DFT results

aqueous [MoO3(C2H3O2)(C2H4O2)]⁻, distorted octahedral, singlet, ligand bound by 3 carboxyl O, protonated at carboxyl O; ligand, in any protonation state: acetate | ωB97M-V/SMD//B3LYP-D4 with no outer waters | lowest Wiberg bond order from Mo to the ligand's carboxyl O: 0.16 | highest Wiberg bond order from Mo to the ligand's carboxyl O: 0.29 | lowest Wiberg bond order from Mo to oxo: 1.35 | highest Wiberg bond order from Mo to oxo: 1.61
[MoO2(C3H3O4)2(H2O)] species in an aqueous medium, distorted octahedral, singlet, ligand bound by 3 carboxyl O, protonated at carboxyl O ×2; ligand, in any protonation state: malonate | ωB97M-V/SMD//B3LYP-D4 with no outer waters | lowest Wiberg bond order from Mo to the ligand's carboxyl O: 0.19 | highest Wiberg bond order from Mo to the ligand's carboxyl O: 0.57 | lowest Wiberg bond order from Mo to oxo: 1.81 | highest Wiberg bond order from Mo to oxo: 1.82 | Wiberg bond order from Mo to water: 0.22